At the r²SCAN+U+rVV10 level, Mn3MgNCl5 (space group P2_1/m, No. 11) shows a magnetic moment of 0.00 μB per atom.
At the constrained RPA (on r²SCAN's bands without spin) level, alpha-MoCl3 (space group C2/m) shows an intra-atomic exchange parameter J_cRPA for the frontier d states of 0.31 eV, a ratio (cost of electron transfer between two ions)/(orbital broadening by hopping) of 2.79, a U_cRPA/W for the frontier d states of 2.74 and a constrained-RPA on-site interaction U for the frontier d manifold of 3.4 eV.